Ga7AlAs8 [F-43m], Ni on Al's site, an ordered alloy, with the pure elements as reservoirs / r²SCAN with HSE06 band edges (remark: not checked against measurements) / ΔHf (EF = E_VBM + Eg/2): 1.84 eV / q minimizing the formation energy E_f(q) at EF = Eg/2 above the VBM: -1 e
zinc-blende BP, Bi atom occupying a P lattice site, each chemical potential set to the energy per atom of the pure element / rev-vdW-DF2 with HSE06 band edges (remark: not converged with the cell's size; not checked against measurements) / ΔHf (EF = E_VBM + Eg/2): 4.10 eV / q minimizing the formation energy E_f(q) at EF = Eg/2 above the VBM: 0.00 e
MgZn3Se4 [P-43m], Be on Zn's site, an ordered alloy, with the pure elements as reservoirs / HSE06 (remark: not checked against measurements) / ΔHf (EF = E_VBM + Eg/2): 0.07 eV / q minimizing the formation energy E_f(q) at EF = Eg/2 above the VBM: 0.00 e / formation energy at the VBM for charge state 0: 0.07 eV
ordered ZnSe0.25S0.75 [P-43m, no. 215], Ir atom occupying a Zn lattice site, ordered alloy, under the most favorable growth conditions for the defect, Δμ_Ir = 0 eV and Δμ_Zn = -1.08 eV relative to the elemental phases / r²SCAN with HSE06 band edges (remark: not checked against measurements) / ΔHf (EF = E_VBM + Eg/2): 2.54 eV
orthorhombic Sb2Se3 [Pnma, no. 62], Bi atom occupying a Sb lattice site, substitutional on Wyckoff site 4c, surrounded by 6 selenium atoms at a mean 2.95 Å, atoms taken from and returned to the pure elements / HSE06 (remark: not checked against measurements) / ΔHf (EF = E_VBM + Eg/2): -0.27 eV / q minimizing the formation energy E_f(q) at EF = Eg/2 above the VBM: 0.00 e / formation energy at the VBM for charge state +2: -0.59 eV / formation energy at the VBM for charge state 0: -0.27 eV
α-AlF3, Se atom occupying a F lattice site, each chemical potential set to the energy per atom of the pure element / rev-vdW-DF2 with HSE06 band edges (remark: not checked against measurements) / ΔHf (EF = E_VBM + Eg/2): 7.68 eV / q minimizing the formation energy E_f(q) at EF = Eg/2 above the VBM: 0.00 e
rhombohedral perovskite LaAlO3, Hf atom occupying an Al lattice site, each chemical potential set to the energy per atom of the pure element / rev-vdW-DF2 with HSE06 band edges (remark: not checked against measurements) / ΔHf (EF = E_VBM + Eg/2): -0.29 eV / q minimizing the formation energy E_f(q) at EF = Eg/2 above the VBM: 1 e
PbZrO3 [Pbam], Zn on Pb's site, on the 4g site with 4 O neighbours at a mean 2.50 Å, with the pure elements as reservoirs / HSE06 (remark: not checked against measurements) / ΔHf (EF = E_VBM + Eg/2): 0.30 eV / q minimizing the formation energy E_f(q) at EF = Eg/2 above the VBM: 0.00 e / formation energy at the VBM for charge state +2: -0.56 eV / formation energy at the VBM for charge state 0: 0.30 eV / formation energy at the VBM for charge state -2: 6.70 eV